Relaxed structures from a DFT study of the reaction AsH2C(CH3)3(g) + Cl* → AsHC(CH3)3* + HCl(g) (exchange with a surface group; the molecule's H atom bonds to the surface group's Cl atom, and the rest of the molecule stays on the surface) at a surface In atom on otherwise clean InP(001)-2×4 with mixed dimers; a neighbouring P bears H

They can include metastable forms, forms that only their symmetry keeps from distorting, and reference structures, such as a clean host or a free molecule. Many lattices were held, and may come from another functional. Learned potentials proposed many of the starting structures, and made any amorphous part.

A slab (1 Cl, 25 H, 50 In and 50 P atoms), relaxed in r2SCAN+rVV10 with the first 56 atoms held:
126
Lattice="16.6476 0 0 0 16.6476 0 0 0 27.5" pbc="T T F"
H 0.994 0 6
H 3.168 0 6
H 7.33 0 6
H 9.317 0 6
H 11.492 0 6
H 15.654 0 6
H 3.168 4.162 6
H 5.155 4.162 6
H 7.33 4.162 6
H 11.492 4.162 6
H 13.479 4.162 6
H 15.654 4.162 6
H 0.994 8.324 6
H 3.168 8.324 6
H 7.33 8.324 6
H 9.317 8.324 6
H 11.492 8.324 6
H 15.654 8.324 6
H 3.168 12.486 6
H 5.155 12.486 6
H 7.33 12.486 6
H 11.492 12.486 6
H 13.479 12.486 6
H 15.654 12.486 6
P 2.081 0 6.929
P 6.243 0 6.929
P 10.405 0 6.929
P 14.567 0 6.929
P 2.081 4.162 6.929
P 6.243 4.162 6.929
P 10.405 4.162 6.929
P 14.567 4.162 6.929
P 2.081 8.324 6.929
P 6.243 8.324 6.929
P 10.405 8.324 6.929
P 14.567 8.324 6.929
P 2.081 12.486 6.929
P 6.243 12.486 6.929
P 10.405 12.486 6.929
P 14.567 12.486 6.929
In 2.081 2.081 8.4
In 6.243 2.081 8.4
In 10.405 2.081 8.4
In 14.567 2.081 8.4
In 2.081 6.243 8.4
In 6.243 6.243 8.4
In 10.405 6.243 8.4
In 14.567 6.243 8.4
In 2.081 10.405 8.4
In 6.243 10.405 8.4
In 10.405 10.405 8.4
In 14.567 10.405 8.4
In 2.081 14.567 8.4
In 6.243 14.567 8.4
In 10.405 14.567 8.4
In 14.567 14.567 8.4
P 4.173 2.074 9.848
P 12.515 2.072 9.847
P 8.343 6.198 9.833
P 8.342 14.523 9.835
P 0.023 2.118 9.928
P 8.344 2.141 9.871
P 0.024 6.205 9.946
P 4.171 6.247 9.856
P 12.516 6.25 9.855
P 0.023 10.434 9.926
P 4.173 10.39 9.855
P 12.515 10.388 9.856
P 8.344 10.465 9.872
P 0.023 14.538 9.944
P 4.172 14.581 9.858
P 12.517 14.589 9.858
In 4.227 0.014 11.307
In 12.639 0.018 11.312
In 4.207 4.152 11.332
In 12.513 4.152 11.325
In 4.231 8.318 11.307
In 8.376 8.311 11.251
In 12.629 8.317 11.31
In 4.218 12.482 11.32
In 12.502 12.486 11.311
In 8.378 16.636 11.252
In 0.049 0.015 11.423
In 8.411 4.198 11.396
In 0.05 8.329 11.421
In 8.41 12.521 11.394
In 0.091 4.15 11.514
In 0.091 12.475 11.483
P 6.32 8.226 12.718
P 10.483 8.233 12.667
P 6.316 16.577 12.722
P 10.493 16.585 12.67
P 6.313 4.215 12.833
P 6.315 12.553 12.833
P 2.181 0.067 12.931
P 10.46 4.218 12.876
P 2.181 8.334 12.931
P 14.567 12.449 12.935
P 10.457 12.559 12.874
P 14.626 0.058 12.992
P 2.211 4.122 13.011
P 14.557 4.115 12.95
P 14.624 8.329 12.988
P 2.198 12.452 12.995
In 3.217 14.612 13.95
In 3.285 6.25 14.012
In 13.502 6.225 14.012
In 13.563 14.587 13.963
In 3.437 2.069 14.136
In 13.348 2.079 14.138
In 6.292 10.345 14.119
In 10.49 10.328 14.112
In 3.35 10.362 14.061
In 13.432 10.377 14.057
In 6.47 2.033 14.173
In 10.309 2.01 14.168
In 6.147 6.27 14.477
In 10.642 6.306 14.466
In 6.03 14.601 14.467
In 10.743 14.638 14.456
P 8.39 9.74 15.523
In 8.379 15.788 15.495
P 8.39 1.678 15.833
In 8.394 7.066 16.002
H 8.403 10.484 16.727
Cl 8.384 7.05 18.386

A slab (1 As, 4 C, 1 Cl, 36 H, 50 In and 50 P atoms), relaxed in r2SCAN+rVV10 with the first 56 atoms held:
142
Lattice="16.6476 0 0 0 16.6476 0 0 0 27.5" pbc="T T F"
H 0.994 0 6
H 3.168 0 6
H 7.33 0 6
H 9.317 0 6
H 11.492 0 6
H 15.654 0 6
H 3.168 4.162 6
H 5.155 4.162 6
H 7.33 4.162 6
H 11.492 4.162 6
H 13.479 4.162 6
H 15.654 4.162 6
H 0.994 8.324 6
H 3.168 8.324 6
H 7.33 8.324 6
H 9.317 8.324 6
H 11.492 8.324 6
H 15.654 8.324 6
H 3.168 12.486 6
H 5.155 12.486 6
H 7.33 12.486 6
H 11.492 12.486 6
H 13.479 12.486 6
H 15.654 12.486 6
P 2.081 0 6.929
P 6.243 0 6.929
P 10.405 0 6.929
P 14.567 0 6.929
P 2.081 4.162 6.929
P 6.243 4.162 6.929
P 10.405 4.162 6.929
P 14.567 4.162 6.929
P 2.081 8.324 6.929
P 6.243 8.324 6.929
P 10.405 8.324 6.929
P 14.567 8.324 6.929
P 2.081 12.486 6.929
P 6.243 12.486 6.929
P 10.405 12.486 6.929
P 14.567 12.486 6.929
In 2.081 2.081 8.4
In 6.243 2.081 8.4
In 10.405 2.081 8.4
In 14.567 2.081 8.4
In 2.081 6.243 8.4
In 6.243 6.243 8.4
In 10.405 6.243 8.4
In 14.567 6.243 8.4
In 2.081 10.405 8.4
In 6.243 10.405 8.4
In 10.405 10.405 8.4
In 14.567 10.405 8.4
In 2.081 14.567 8.4
In 6.243 14.567 8.4
In 10.405 14.567 8.4
In 14.567 14.567 8.4
P 4.167 2.029 9.834
P 8.342 6.227 9.842
P 12.516 10.408 9.846
P 8.344 14.489 9.841
P 12.517 14.612 9.849
P 0.013 2.095 9.905
P 8.349 2.13 9.865
P 12.511 2.079 9.855
P 0.017 6.201 9.933
P 4.183 6.299 9.9
P 12.513 6.256 9.866
P 4.182 10.377 9.855
P 0.02 10.461 9.913
P 8.342 10.466 9.875
P 0.02 14.54 9.935
P 4.174 14.512 9.868
In 8.379 16.612 11.228
In 12.637 0.024 11.321
In 4.163 4.127 11.259
In 8.413 4.203 11.349
In 12.491 4.155 11.332
In 8.341 8.336 11.284
In 12.64 8.346 11.294
In 12.513 12.512 11.296
In 4.219 16.601 11.283
In 0.037 0.005 11.415
In 0.117 8.343 11.375
In 4.283 8.396 11.417
In 4.228 12.412 11.401
In 8.347 12.494 11.446
In 0.043 4.124 11.454
In 0.167 12.499 11.498
P 10.49 8.33 12.648
P 6.296 4.095 12.741
P 6.316 16.539 12.694
P 10.482 16.599 12.672
P 10.468 12.609 12.839
P 2.171 0.031 12.91
P 2.142 4.022 12.945
P 14.554 4.077 12.939
P 10.417 4.205 12.902
P 6.388 8.412 12.894
P 14.678 8.373 12.934
P 2.158 8.496 12.915
P 6.3 12.407 12.915
P 14.591 12.487 12.898
P 14.619 0.053 13.002
P 2.21 12.351 13.018
In 2.939 6.278 13.735
In 13.647 6.255 13.9
In 3.142 14.528 13.914
In 5.735 6.241 13.983
In 13.515 10.421 14.03
In 13.544 14.578 13.983
In 3.416 2 14.089
In 13.323 2.046 14.145
In 10.601 10.429 14.129
In 6.418 1.957 14.168
In 10.273 1.986 14.199
In 10.842 6.344 14.268
In 5.96 14.525 14.382
In 10.709 14.655 14.47
In 5.851 10.384 14.641
In 2.566 10.38 15.015
In 8.274 15.72 15.484
P 8.528 10.005 15.596
P 8.333 1.635 15.841
In 9.542 7.766 16.278
H 3.794 4.653 16.458
As 6.643 5.628 16.51
H 7.33 4.28 16.606
H 8.758 10.712 16.805
H 4.114 7.153 17.002
H 7.636 6.431 17.327
H 4.707 3.431 17.363
C 4.231 4.414 17.434
C 5.211 5.486 17.892
C 4.546 6.856 17.965
H 3.413 4.342 18.159
H 5.248 7.634 18.278
H 3.733 6.824 18.699
Cl 9.573 7.654 18.679
H 6.375 4.147 19.157
C 5.862 5.11 19.218
H 6.583 5.864 19.545
H 5.084 5.028 19.986

A slab (1 As, 4 C, 1 Cl, 36 H, 50 In and 50 P atoms), relaxed in r2SCAN+rVV10 with the first 56 atoms held:
142
Lattice="16.6476 0 0 0 16.6476 0 0 0 27.5" pbc="T T F"
H 0.994 0 6
H 3.168 0 6
H 7.33 0 6
H 9.317 0 6
H 11.492 0 6
H 15.654 0 6
H 3.168 4.162 6
H 5.155 4.162 6
H 7.33 4.162 6
H 11.492 4.162 6
H 13.479 4.162 6
H 15.654 4.162 6
H 0.994 8.324 6
H 3.168 8.324 6
H 7.33 8.324 6
H 9.317 8.324 6
H 11.492 8.324 6
H 15.654 8.324 6
H 3.168 12.486 6
H 5.155 12.486 6
H 7.33 12.486 6
H 11.492 12.486 6
H 13.479 12.486 6
H 15.654 12.486 6
P 2.081 0 6.929
P 6.243 0 6.929
P 10.405 0 6.929
P 14.567 0 6.929
P 2.081 4.162 6.929
P 6.243 4.162 6.929
P 10.405 4.162 6.929
P 14.567 4.162 6.929
P 2.081 8.324 6.929
P 6.243 8.324 6.929
P 10.405 8.324 6.929
P 14.567 8.324 6.929
P 2.081 12.486 6.929
P 6.243 12.486 6.929
P 10.405 12.486 6.929
P 14.567 12.486 6.929
In 2.081 2.081 8.4
In 6.243 2.081 8.4
In 10.405 2.081 8.4
In 14.567 2.081 8.4
In 2.081 6.243 8.4
In 6.243 6.243 8.4
In 10.405 6.243 8.4
In 14.567 6.243 8.4
In 2.081 10.405 8.4
In 6.243 10.405 8.4
In 10.405 10.405 8.4
In 14.567 10.405 8.4
In 2.081 14.567 8.4
In 6.243 14.567 8.4
In 10.405 14.567 8.4
In 14.567 14.567 8.4
P 4.167 2.033 9.835
P 12.513 2.068 9.848
P 8.342 6.23 9.843
P 12.515 10.411 9.845
P 8.345 14.492 9.845
P 0.013 2.089 9.903
P 8.348 2.133 9.866
P 0.016 6.199 9.93
P 4.182 6.299 9.897
P 12.514 6.257 9.867
P 4.182 10.377 9.855
P 0.019 10.463 9.913
P 8.342 10.463 9.878
P 0.02 14.539 9.936
P 4.175 14.521 9.87
P 12.517 14.606 9.851
In 8.374 16.617 11.233
In 12.64 0.018 11.321
In 4.17 4.131 11.264
In 12.496 4.144 11.315
In 8.316 8.336 11.294
In 12.638 8.351 11.291
In 12.508 12.51 11.302
In 4.22 16.61 11.289
In 0.046 0.003 11.419
In 0.06 4.119 11.445
In 8.408 4.208 11.352
In 0.129 8.343 11.369
In 4.286 8.391 11.418
In 4.226 12.417 11.394
In 8.349 12.493 11.446
In 0.17 12.499 11.499
P 10.484 8.33 12.649
P 6.316 16.557 12.707
P 10.484 16.595 12.67
P 6.293 4.113 12.75
P 2.175 0.042 12.919
P 2.144 4.025 12.944
P 14.564 4.06 12.924
P 10.432 4.192 12.877
P 6.369 8.372 12.907
P 14.682 8.385 12.926
P 2.16 8.495 12.916
P 6.298 12.415 12.911
P 14.591 12.488 12.9
P 10.465 12.598 12.851
P 14.622 0.051 13.001
P 2.212 12.353 13.018
In 2.943 6.278 13.742
In 13.688 6.248 13.858
In 3.142 14.532 13.912
In 13.518 10.427 14.039
In 13.542 14.58 13.986
In 3.423 2.019 14.106
In 13.323 2.042 14.148
In 5.718 6.205 14.091
In 10.607 10.415 14.147
In 6.436 1.988 14.176
In 10.273 1.987 14.19
In 10.903 6.326 14.25
In 5.96 14.533 14.382
In 10.703 14.653 14.469
In 5.807 10.382 14.598
In 2.547 10.38 15.014
In 8.272 15.737 15.481
P 8.493 10 15.575
P 8.35 1.649 15.85
In 9.064 7.546 15.932
As 6.889 6.105 16.481
H 7.345 4.676 16.682
H 4.311 7.676 16.827
H 4.058 5.134 16.875
H 8.738 10.548 16.861
C 4.569 5.126 17.843
C 4.842 7.625 17.783
H 5.541 8.466 17.821
H 5.069 4.16 17.957
C 5.546 6.288 17.967
H 3.806 5.207 18.627
H 4.104 7.763 18.582
Cl 9.996 7.546 18.901
H 9.275 6.489 19.001
C 6.284 6.238 19.3
H 6.857 5.312 19.41
H 6.956 7.093 19.414
H 5.559 6.276 20.122

A slab (1 As, 4 C, 1 Cl, 36 H, 50 In and 50 P atoms), relaxed in r2SCAN+rVV10 with the first 56 atoms held:
142
Lattice="16.6476 0 0 0 16.6476 0 0 0 27.5" pbc="T T F"
H 0.994 0 6
H 3.168 0 6
H 7.33 0 6
H 9.317 0 6
H 11.492 0 6
H 15.654 0 6
H 3.168 4.162 6
H 5.155 4.162 6
H 7.33 4.162 6
H 11.492 4.162 6
H 13.479 4.162 6
H 15.654 4.162 6
H 0.994 8.324 6
H 3.168 8.324 6
H 7.33 8.324 6
H 9.317 8.324 6
H 11.492 8.324 6
H 15.654 8.324 6
H 3.168 12.486 6
H 5.155 12.486 6
H 7.33 12.486 6
H 11.492 12.486 6
H 13.479 12.486 6
H 15.654 12.486 6
P 2.081 0 6.929
P 6.243 0 6.929
P 10.405 0 6.929
P 14.567 0 6.929
P 2.081 4.162 6.929
P 6.243 4.162 6.929
P 10.405 4.162 6.929
P 14.567 4.162 6.929
P 2.081 8.324 6.929
P 6.243 8.324 6.929
P 10.405 8.324 6.929
P 14.567 8.324 6.929
P 2.081 12.486 6.929
P 6.243 12.486 6.929
P 10.405 12.486 6.929
P 14.567 12.486 6.929
In 2.081 2.081 8.4
In 6.243 2.081 8.4
In 10.405 2.081 8.4
In 14.567 2.081 8.4
In 2.081 6.243 8.4
In 6.243 6.243 8.4
In 10.405 6.243 8.4
In 14.567 6.243 8.4
In 2.081 10.405 8.4
In 6.243 10.405 8.4
In 10.405 10.405 8.4
In 14.567 10.405 8.4
In 2.081 14.567 8.4
In 6.243 14.567 8.4
In 10.405 14.567 8.4
In 14.567 14.567 8.4
P 4.175 2.08 9.848
P 12.514 2.071 9.848
P 4.174 6.242 9.849
P 8.343 6.197 9.834
P 4.177 10.391 9.85
P 8.343 14.523 9.836
P 0.022 2.119 9.93
P 8.344 2.144 9.873
P 0.022 6.202 9.947
P 12.516 6.249 9.856
P 0.021 10.431 9.926
P 12.514 10.384 9.857
P 8.345 10.461 9.874
P 0.022 14.538 9.943
P 4.171 14.584 9.858
P 12.517 14.587 9.859
In 4.226 0.02 11.302
In 12.637 0.018 11.311
In 4.207 4.16 11.34
In 12.511 4.152 11.325
In 4.24 8.311 11.292
In 8.372 8.307 11.254
In 12.628 8.315 11.313
In 4.215 12.481 11.312
In 12.499 12.483 11.311
In 8.376 16.638 11.25
In 0.051 0.015 11.422
In 8.401 4.201 11.402
In 0.051 8.326 11.421
In 8.408 12.52 11.392
In 0.096 4.148 11.52
In 0.089 12.474 11.478
P 6.315 8.225 12.718
P 10.483 8.223 12.671
P 6.314 16.581 12.722
P 10.491 16.582 12.671
P 6.306 4.224 12.845
P 6.31 12.554 12.827
P 2.182 0.067 12.93
P 10.457 4.216 12.875
P 2.205 8.328 12.886
P 14.567 12.444 12.937
P 10.454 12.554 12.876
P 14.626 0.058 12.992
P 2.222 4.123 13.003
P 14.554 4.12 12.955
P 14.62 8.321 12.996
P 2.194 12.454 12.992
In 3.221 14.611 13.945
In 13.463 6.216 14.027
In 3.338 10.354 14.037
In 13.564 14.585 13.956
In 3.43 2.073 14.135
In 13.346 2.079 14.131
In 6.277 10.347 14.112
In 10.473 10.32 14.11
In 13.424 10.376 14.061
In 6.464 2.037 14.174
In 10.309 2.008 14.168
In 3.172 6.256 14.159
In 6.045 6.28 14.473
In 10.585 6.296 14.48
In 6.035 14.599 14.461
In 10.745 14.635 14.455
H 16.36 6.391 14.834
H 0.242 9.278 15.437
P 8.37 9.738 15.519
In 8.382 15.788 15.492
P 8.389 1.677 15.832
As 0.858 6.356 15.825
In 8.307 7.056 15.989
H 14.891 7.94 16.316
H 1.785 9.209 16.317
C 0.696 9.143 16.425
H 0.36 5.159 16.609
H 8.388 10.483 16.723
C 0.284 7.819 17.064
H 0.373 9.973 17.066
C 15.422 7.765 17.258
H 15.095 6.805 17.668
H 15.115 8.549 17.962
H 2.103 7.601 18.253
Cl 8.37 7.064 18.381
C 1.017 7.604 18.384
H 0.724 6.666 18.862
H 0.768 8.42 19.072

A slab (1 As, 4 C, 1 Cl, 36 H, 50 In and 50 P atoms), relaxed in r2SCAN+rVV10 with the first 56 atoms held:
142
Lattice="16.6476 0 0 0 16.6476 0 0 0 27.5" pbc="T T F"
H 0.994 0 6
H 3.168 0 6
H 7.33 0 6
H 9.317 0 6
H 11.492 0 6
H 15.654 0 6
H 3.168 4.162 6
H 5.155 4.162 6
H 7.33 4.162 6
H 11.492 4.162 6
H 13.479 4.162 6
H 15.654 4.162 6
H 0.994 8.324 6
H 3.168 8.324 6
H 7.33 8.324 6
H 9.317 8.324 6
H 11.492 8.324 6
H 15.654 8.324 6
H 3.168 12.486 6
H 5.155 12.486 6
H 7.33 12.486 6
H 11.492 12.486 6
H 13.479 12.486 6
H 15.654 12.486 6
P 2.081 0 6.929
P 6.243 0 6.929
P 10.405 0 6.929
P 14.567 0 6.929
P 2.081 4.162 6.929
P 6.243 4.162 6.929
P 10.405 4.162 6.929
P 14.567 4.162 6.929
P 2.081 8.324 6.929
P 6.243 8.324 6.929
P 10.405 8.324 6.929
P 14.567 8.324 6.929
P 2.081 12.486 6.929
P 6.243 12.486 6.929
P 10.405 12.486 6.929
P 14.567 12.486 6.929
In 2.081 2.081 8.4
In 6.243 2.081 8.4
In 10.405 2.081 8.4
In 14.567 2.081 8.4
In 2.081 6.243 8.4
In 6.243 6.243 8.4
In 10.405 6.243 8.4
In 14.567 6.243 8.4
In 2.081 10.405 8.4
In 6.243 10.405 8.4
In 10.405 10.405 8.4
In 14.567 10.405 8.4
In 2.081 14.567 8.4
In 6.243 14.567 8.4
In 10.405 14.567 8.4
In 14.567 14.567 8.4
P 4.175 2.078 9.847
P 12.515 2.07 9.85
P 8.343 6.2 9.835
P 4.176 10.394 9.849
P 8.343 14.524 9.836
P 0.022 2.12 9.929
P 8.344 2.146 9.873
P 0.023 6.203 9.947
P 4.173 6.244 9.851
P 12.515 6.245 9.854
P 0.021 10.432 9.925
P 12.515 10.379 9.857
P 8.345 10.462 9.874
P 0.023 14.538 9.943
P 4.171 14.585 9.858
P 12.517 14.582 9.86
In 8.376 16.641 11.25
In 4.225 0.02 11.303
In 12.638 0.014 11.311
In 4.208 4.158 11.338
In 12.511 4.152 11.328
In 4.24 8.317 11.292
In 8.374 8.31 11.256
In 12.627 8.308 11.313
In 4.214 12.484 11.312
In 12.502 12.477 11.312
In 0.052 0.016 11.42
In 8.402 4.204 11.403
In 0.048 8.327 11.42
In 8.41 12.52 11.391
In 0.091 4.149 11.519
In 0.088 12.474 11.478
P 6.314 8.23 12.717
P 10.483 8.22 12.675
P 6.314 16.581 12.722
P 10.491 16.578 12.669
P 6.306 4.226 12.842
P 6.311 12.558 12.826
P 2.181 0.067 12.931
P 10.458 4.216 12.877
P 2.2 8.341 12.887
P 14.568 12.439 12.937
P 10.456 12.551 12.876
P 14.628 0.053 12.991
P 2.219 4.117 12.996
P 14.554 4.121 12.959
P 14.619 8.311 12.991
P 2.194 12.455 12.993
In 3.221 14.612 13.949
In 13.464 6.218 14.036
In 3.346 10.364 14.042
In 13.565 14.58 13.956
In 3.432 2.072 14.132
In 13.349 2.075 14.126
In 3.144 6.258 14.135
In 10.475 10.318 14.111
In 6.287 10.352 14.109
In 13.427 10.365 14.058
In 6.47 2.04 14.17
In 10.315 2.005 14.165
In 6.016 6.284 14.464
In 10.579 6.294 14.489
In 6.037 14.601 14.461
In 10.746 14.632 14.456
H 0.781 9.234 15.413
H 16.315 6.054 15.526
P 8.372 9.736 15.52
In 8.384 15.791 15.493
P 8.393 1.678 15.83
H 15.8 8.744 15.875
In 8.282 7.055 15.98
As 1.06 6.338 16.054
C 0.132 9.029 16.271
H 8.387 10.478 16.726
H 0.013 9.958 16.841
H 2.766 8.636 16.96
H 1.054 5.268 17.124
C 0.705 7.948 17.182
C 2.054 8.379 17.752
H 15.414 7.244 17.887
C 16.366 7.601 18.289
Cl 8.296 7.071 18.374
H 2.509 7.6 18.372
H 1.918 9.266 18.381
H 16.16 8.5 18.884
H 0.116 6.84 18.964

A slab (1 As, 4 C, 1 Cl, 36 H, 50 In and 50 P atoms), relaxed in r2SCAN+rVV10 with the first 56 atoms held:
142
Lattice="16.6476 0 0 0 16.6476 0 0 0 27.5" pbc="T T F"
H 0.994 0 6
H 3.168 0 6
H 7.33 0 6
H 9.317 0 6
H 11.492 0 6
H 15.654 0 6
H 3.168 4.162 6
H 5.155 4.162 6
H 7.33 4.162 6
H 11.492 4.162 6
H 13.479 4.162 6
H 15.654 4.162 6
H 0.994 8.324 6
H 3.168 8.324 6
H 7.33 8.324 6
H 9.317 8.324 6
H 11.492 8.324 6
H 15.654 8.324 6
H 3.168 12.486 6
H 5.155 12.486 6
H 7.33 12.486 6
H 11.492 12.486 6
H 13.479 12.486 6
H 15.654 12.486 6
P 2.081 0 6.929
P 6.243 0 6.929
P 10.405 0 6.929
P 14.567 0 6.929
P 2.081 4.162 6.929
P 6.243 4.162 6.929
P 10.405 4.162 6.929
P 14.567 4.162 6.929
P 2.081 8.324 6.929
P 6.243 8.324 6.929
P 10.405 8.324 6.929
P 14.567 8.324 6.929
P 2.081 12.486 6.929
P 6.243 12.486 6.929
P 10.405 12.486 6.929
P 14.567 12.486 6.929
In 2.081 2.081 8.4
In 6.243 2.081 8.4
In 10.405 2.081 8.4
In 14.567 2.081 8.4
In 2.081 6.243 8.4
In 6.243 6.243 8.4
In 10.405 6.243 8.4
In 14.567 6.243 8.4
In 2.081 10.405 8.4
In 6.243 10.405 8.4
In 10.405 10.405 8.4
In 14.567 10.405 8.4
In 2.081 14.567 8.4
In 6.243 14.567 8.4
In 10.405 14.567 8.4
In 14.567 14.567 8.4
P 12.515 2.071 9.848
P 8.343 6.203 9.836
P 12.513 6.248 9.849
P 12.513 10.388 9.85
P 8.343 14.518 9.837
P 0.025 2.117 9.928
P 4.173 2.075 9.851
P 8.344 2.143 9.872
P 0.026 6.206 9.948
P 4.171 6.249 9.859
P 0.025 10.432 9.928
P 4.172 10.389 9.856
P 8.345 10.462 9.873
P 0.025 14.534 9.945
P 4.172 14.578 9.859
P 12.516 14.585 9.855
In 8.377 16.635 11.247
In 4.227 0.013 11.307
In 12.641 0.014 11.306
In 4.208 4.154 11.336
In 12.509 4.154 11.319
In 4.229 8.321 11.311
In 8.389 8.314 11.259
In 12.616 8.319 11.301
In 4.22 12.479 11.321
In 12.503 12.48 11.309
In 0.054 0.013 11.42
In 8.413 4.201 11.397
In 0.048 8.328 11.424
In 8.426 12.515 11.396
In 0.095 4.15 11.511
In 0.094 12.472 11.487
P 6.322 8.227 12.717
P 10.491 8.237 12.679
P 6.317 16.575 12.722
P 10.494 16.583 12.664
P 6.315 4.214 12.836
P 6.323 12.554 12.829
P 2.183 0.061 12.934
P 14.559 4.112 12.944
P 10.463 4.217 12.879
P 2.181 8.345 12.948
P 14.599 8.325 12.948
P 14.56 12.446 12.918
P 10.47 12.538 12.878
P 14.631 0.058 12.986
P 2.211 4.124 13.016
P 2.205 12.444 13.005
In 13.512 6.225 13.996
In 3.291 6.252 14.016
In 3.231 14.606 13.953
In 13.579 14.582 13.952
In 3.44 2.064 14.132
In 13.352 2.077 14.127
In 6.359 10.347 14.111
In 10.624 10.32 14.144
In 3.395 10.368 14.08
In 6.476 2.029 14.174
In 10.318 2.005 14.164
In 13.55 10.375 14.19
In 10.757 14.626 14.433
In 6.159 6.271 14.476
In 10.654 6.305 14.47
In 6.049 14.597 14.468
H 0.363 10.447 14.862
H 0.182 7.571 15.46
P 8.461 9.75 15.511
In 8.406 15.783 15.489
P 8.4 1.672 15.832
As 15.859 10.398 15.844
In 8.405 7.09 15.994
H 15.24 7.444 16.239
C 16.303 7.636 16.419
H 1.957 9.103 16.493
H 16.254 11.632 16.63
H 8.425 10.463 16.734
H 0.034 6.841 17.073
C 16.515 8.987 17.097
C 1.344 9.214 17.394
H 1.53 10.203 17.822
H 1.691 8.466 18.119
H 14.608 8.976 18.155
Cl 8.352 7.074 18.384
C 15.674 9.097 18.365
H 15.821 10.057 18.867
H 15.967 8.306 19.065

A slab (1 As, 4 C, 35 H, 50 In and 50 P atoms), relaxed in r2SCAN+rVV10 with the first 56 atoms held:
140
Lattice="16.6476 0 0 0 16.6476 0 0 0 27.5" pbc="T T F"
H 0.994 0 6
H 3.168 0 6
H 7.33 0 6
H 9.317 0 6
H 11.492 0 6
H 15.654 0 6
H 3.168 4.162 6
H 5.155 4.162 6
H 7.33 4.162 6
H 11.492 4.162 6
H 13.479 4.162 6
H 15.654 4.162 6
H 0.994 8.324 6
H 3.168 8.324 6
H 7.33 8.324 6
H 9.317 8.324 6
H 11.492 8.324 6
H 15.654 8.324 6
H 3.168 12.486 6
H 5.155 12.486 6
H 7.33 12.486 6
H 11.492 12.486 6
H 13.479 12.486 6
H 15.654 12.486 6
P 2.081 0 6.929
P 6.243 0 6.929
P 10.405 0 6.929
P 14.567 0 6.929
P 2.081 4.162 6.929
P 6.243 4.162 6.929
P 10.405 4.162 6.929
P 14.567 4.162 6.929
P 2.081 8.324 6.929
P 6.243 8.324 6.929
P 10.405 8.324 6.929
P 14.567 8.324 6.929
P 2.081 12.486 6.929
P 6.243 12.486 6.929
P 10.405 12.486 6.929
P 14.567 12.486 6.929
In 2.081 2.081 8.4
In 6.243 2.081 8.4
In 10.405 2.081 8.4
In 14.567 2.081 8.4
In 2.081 6.243 8.4
In 6.243 6.243 8.4
In 10.405 6.243 8.4
In 14.567 6.243 8.4
In 2.081 10.405 8.4
In 6.243 10.405 8.4
In 10.405 10.405 8.4
In 14.567 10.405 8.4
In 2.081 14.567 8.4
In 6.243 14.567 8.4
In 10.405 14.567 8.4
In 14.567 14.567 8.4
P 4.167 2.034 9.834
P 12.513 2.069 9.848
P 8.343 6.231 9.843
P 12.515 10.41 9.847
P 8.345 14.494 9.843
P 12.517 14.607 9.849
P 0.013 2.089 9.902
P 8.348 2.135 9.867
P 0.016 6.199 9.929
P 4.182 6.3 9.898
P 12.513 6.257 9.869
P 4.181 10.376 9.854
P 0.02 10.463 9.911
P 8.342 10.462 9.877
P 0.02 14.54 9.934
P 4.174 14.521 9.869
In 8.373 16.619 11.232
In 12.639 0.019 11.32
In 4.17 4.132 11.263
In 12.495 4.144 11.318
In 8.317 8.336 11.296
In 12.636 8.35 11.296
In 12.509 12.512 11.3
In 4.22 16.61 11.288
In 0.044 0.002 11.418
In 0.059 4.118 11.443
In 8.406 4.21 11.354
In 0.132 8.343 11.365
In 4.29 8.393 11.417
In 4.225 12.416 11.392
In 8.351 12.493 11.442
In 0.173 12.5 11.496
P 10.481 8.338 12.659
P 6.315 16.559 12.706
P 10.484 16.595 12.669
P 6.291 4.115 12.752
P 10.467 12.599 12.847
P 2.174 0.042 12.918
P 2.143 4.023 12.94
P 14.566 4.058 12.924
P 10.431 4.194 12.879
P 6.369 8.37 12.907
P 14.687 8.386 12.926
P 2.161 8.499 12.914
P 6.3 12.416 12.902
P 14.594 12.492 12.896
P 14.622 0.052 13.001
P 2.213 12.351 13.016
In 2.935 6.279 13.738
In 13.699 6.248 13.853
In 3.141 14.531 13.908
In 13.525 10.431 14.033
In 13.542 14.581 13.984
In 3.419 2.018 14.109
In 5.709 6.204 14.094
In 6.434 1.988 14.177
In 10.268 1.987 14.187
In 13.324 2.041 14.153
In 10.919 6.325 14.25
In 10.618 10.426 14.159
In 5.961 14.53 14.375
In 10.703 14.651 14.466
In 5.818 10.386 14.591
In 2.558 10.379 15.009
In 8.272 15.735 15.473
P 8.492 10.004 15.57
P 8.348 1.645 15.846
In 9.048 7.541 15.896
As 6.879 6.133 16.482
H 7.318 4.709 16.74
H 4.392 7.832 16.798
H 8.711 10.537 16.868
H 4.008 5.31 16.979
C 4.932 7.793 17.75
H 5.668 8.604 17.748
C 4.548 5.316 17.931
C 5.579 6.435 17.982
H 5.006 4.333 18.072
H 4.21 7.996 18.55
H 3.814 5.465 18.733
C 6.35 6.407 19.296
H 7.098 7.203 19.339
H 6.855 5.45 19.449
H 5.651 6.557 20.128
